First-principles data

[DFT-PBEsol] rhombohedral platinum cobalt oxide (PtCoO2) (space group R-3m), at p = 1.5 GPa: average v_F = 5.944 10⁵ m/s, orientationally averaged unscreened plasma frequency = 4.556 eV, intraband plasma frequency ω_p (E ∥ ab) = 5.577 eV, bulk resistivity × MFP, directional mean = 19.79 10⁻¹⁶ Ω m², resistivity–mean free path product in the basal plane = 13.21 10⁻¹⁶ Ω m²
[DFT-PBEsol] hexagonal Pt-Cu compound PtCu (space group P-6m2): average v_F = 7.119 10⁵ m/s